First-principles data

DFT (PBEsol) gives ZrSnS2Se2 (Cm) (-3% biaxial strain in the (010) plane) (remark: doubtful: the gap is so narrow that the bands may be crossed or inverted) a calculated smallest direct gap of 0.040 eV.